DFT results

Calculations on Pd-site Tl in amorphous Pd₇₈Cu₆Si₁₆ (mean over sites) with PBEsol on r²SCAN geometries (remark: not checked against measurements; a learned potential made the glass; only 2 sites gave a value; sites were chosen for an easy hop of the host's atom) yield an energy barrier for hopping into an adjacent Pd vacancy of 0.33 eV.
With PBEsol on r²SCAN geometries, we obtain for Pd-site Hg in amorphous Pd₇₈Cu₆Si₁₆ (mean over sites) (remark: not checked against measurements; a learned potential made the glass; only 2 sites gave a value; sites were chosen for an easy hop of the host's atom) an energy barrier for hopping into an adjacent Pd vacancy of 0.31 eV.